DFT results

At the HSE06 on r2SCAN geometries level, an O atom (bonded to 2 In and 2 Zn; 3.30 Å from the defect) at an O vacancy holding two H (charge +2; as one H on metal and a hydroxyl; the missing O was bonded to 2 In and 2 Zn; nearest metals Zn at 1.8 Å, In at 2.4 Å, In at 2.4 Å, Zn at 2.8 Å and Zn at 3.6 Å) in amorphous In-Zn-O with In:Zn = 1:5 (remark: such values missed their lab check; a learned potential made the glass) shows a ¹⁷O C_Q of 4.40 MHz.